According to DFT (r2SCAN), tetragonal Ta2Cu3IrAl2 [P4mm, no. 99] has a volume of 14 Å^3/atom.